First-principles data

formula  case  method  remark  wave number (harmonic) [cm-1]
amorphous SiO2 with 4.1 OH per nm²  band of the O-C stretch of CH2 bonded to C and O (mixed with the C-C stretch of CH3 bonded to C; one mode per cell) at the reacting site after the step O-H* + SiMe3(OEt) → O-SiMe2(OEt)* + CH4, 1.5 nm² cell  rev-vdW-DF2  such values missed their lab check in r2SCAN+rVV10; one small patch, and a learned potential made the glass; the product may have lower forms  1017